crystal & symmetry & case & method & remark & result \\
\hline
ScPdZn & Cmcm, no. 63 & r2SCAN-optimized geometry with lattice parameters a < c < b & HSE06 & - & a-axis ρ₀λ figure of merit in the constant-mean-free-path approximation 10.1 ×10⁻¹⁶ Ω m²; ρ₀λ product along b (constant mean free path approximation) 13.0 ×10⁻¹⁶ Ω m²; ρ₀λ product along c (constant mean free path approximation) 14.7 ×10⁻¹⁶ Ω m²; resistivity scaling figure of merit ρλ (constant-λ approximation, from orientation-averaged σ) 12.3 ×10⁻¹⁶ Ω m² \\
Y$_{3}$Cu$_{4}$Ge$_{4}$ & Immm, no. 71 & r²SCAN geometry, a < b < c setting & r2SCAN & - & a-axis ρ₀λ figure of merit in the constant-mean-free-path approximation 21.8 ×10⁻¹⁶ Ω m²; ρ₀λ product along b (constant mean free path approximation) 32.2 ×10⁻¹⁶ Ω m²; ρ₀λ product along c (constant mean free path approximation) 46.0 ×10⁻¹⁶ Ω m²; resistivity scaling figure of merit ρλ (constant-λ approximation, from orientation-averaged σ) 30.4 ×10⁻¹⁶ Ω m² \\
Hf$_{2}$Ni & I4/mcm, no. 140 & r2SCAN-optimized geometry & r²SCAN + SOC & - & a-axis ρ₀λ figure of merit in the constant-mean-free-path approximation 43.1 ×10⁻¹⁶ Ω m²; ρ₀λ product along c (constant mean free path approximation) 31.2 ×10⁻¹⁶ Ω m²; resistivity scaling figure of merit ρλ (constant-λ approximation, from orientation-averaged σ) 38.2 ×10⁻¹⁶ Ω m² \\
diniobium carbide & P$\bar{3}$m1, no. 164 & r2SCAN-optimized geometry & PBEsol & the lattice has imaginary phonons at 295 K in one or more functionals & a-axis ρ₀λ figure of merit in the constant-mean-free-path approximation 20.4 ×10⁻¹⁶ Ω m²; ρ₀λ product along c (constant mean free path approximation) 19.9 ×10⁻¹⁶ Ω m²; resistivity scaling figure of merit ρλ (constant-λ approximation, from orientation-averaged σ) 20.2 ×10⁻¹⁶ Ω m² \\
HfMoSi & Pnma, no. 62 & at the r2SCAN equilibrium geometry, lattice constants ordered b < a < c & r²SCAN + SOC & - & a-axis ρ₀λ figure of merit in the constant-mean-free-path approximation 21.8 ×10⁻¹⁶ Ω m²; ρ₀λ product along b (constant mean free path approximation) 25.6 ×10⁻¹⁶ Ω m²; ρ₀λ product along c (constant mean free path approximation) 23.6 ×10⁻¹⁶ Ω m²; resistivity scaling figure of merit ρλ (constant-λ approximation, from orientation-averaged σ) 23.6 ×10⁻¹⁶ Ω m² \\
L10 MgIn & - & - & LAK & not checked against measurements & a-axis ρ₀λ figure of merit in the constant-mean-free-path approximation 7.87 ×10⁻¹⁶ Ω m²; ρ₀λ product along c (constant mean free path approximation) 8.59 ×10⁻¹⁶ Ω m²; product of bulk resistivity and electron mean free path, averaged over current directions, with constant mean free path 8.10 ×10⁻¹⁶ Ω m² \\
Li$_{3}$Pb & Fm$\bar{3}$m, no. 225 & r2SCAN-optimized geometry & HSE06 & - & resistivity–mean free path product, constant-λ approximation 12.8 ×10⁻¹⁶ Ω m² \\
MoCoB & Pnma & r2SCAN structure, axes b < a < c & r²SCAN + SOC & - & a-axis ρ₀λ figure of merit in the constant-mean-free-path approximation 44.1 ×10⁻¹⁶ Ω m²; ρ₀λ product along b (constant mean free path approximation) 26.3 ×10⁻¹⁶ Ω m²; ρ₀λ product along c (constant mean free path approximation) 43.5 ×10⁻¹⁶ Ω m²; resistivity scaling figure of merit ρλ (constant-λ approximation, from orientation-averaged σ) 35.8 ×10⁻¹⁶ Ω m² \\